{"compound": "V3Fe3Sn2", "space_group": "P-6m2", "system": "+4.5% uniaxial strain along [0001]", "method": "PBE", "computed band-gap energy [eV]": 0.00}
{"compound": "monoclinic TaNbBi2O10", "space_group": "Pm, No. 6", "method": "LDA", "computed band-gap energy [eV]": 0.00}
{"compound": "LiNi2Tl", "space_group": "P63/mmc", "method": "PBE", "computed band-gap energy [eV]": 0.00}
{"compound": "monoclinic Ti4Se5Te3", "space_group": "Pm, No. 6", "system": "in the unit cell of Mo4Se5Te3", "method": "HSEsol", "computed band-gap energy [eV]": 0.00}